1. TiCoNiCu in P4mm: PBEsol+DMFT largest persistent d-electron local moment in the paramagnet 0.276 Bohr magnetons, max. d-shell μ<sub>inst</sub> 1.608 Bohr magnetons, quasiparticle mass renormalisation 1.522
2. intermetallic Ir<sub>2</sub>CuPd in F222: PBEsol+DMFT largest persistent d-electron local moment in the paramagnet 0.024 Bohr magnetons, max. d-shell μ<sub>inst</sub> 0.808 Bohr magnetons, quasiparticle mass renormalisation 1.010
3. Sc2PdAg in Fm-3m, neutral Pd vacancy, 32-atom cell: PBEsol+DMFT largest persistent d-electron local moment in the paramagnet 0.007 Bohr magnetons, max. d-shell μ<sub>inst</sub> 0.743 Bohr magnetons
4. kagome metal V<sub>3</sub>KSb<sub>5</sub>: PBEsol+DMFT largest persistent d-electron local moment in the paramagnet 0.341 Bohr magnetons, max. d-shell μ<sub>inst</sub> 1.911 Bohr magnetons
5. (010) Cu<sub>3</sub>O<sub>2</sub>F<sub>2</sub> surface in P2<sub>1</sub>/c, 6.0 Å film: PBEsol+DMFT largest persistent d-electron local moment in the paramagnet 0.910 Bohr magnetons, max. d-shell μ<sub>inst</sub> 0.962 Bohr magnetons
6. Sr2FeO3Br in P4/nmm, sheet, 2 layers: PBEsol+DMFT largest persistent d-electron local moment in the paramagnet 4.654 Bohr magnetons, max. d-shell μ<sub>inst</sub> 4.686 Bohr magnetons
7. L12 Fe3Ga in Pm-3m, Bi substituting for Ga, 1 in 8: PBEsol+DMFT largest persistent d-electron local moment in the paramagnet 1.848 Bohr magnetons, max. d-shell μ<sub>inst</sub> 2.364 Bohr magnetons
8. MoTi<sub>4</sub>C<sub>4</sub>N in R-3m: PBEsol+DMFT largest persistent d-electron local moment in the paramagnet 0.081 Bohr magnetons, max. d-shell μ<sub>inst</sub> 1.726 Bohr magnetons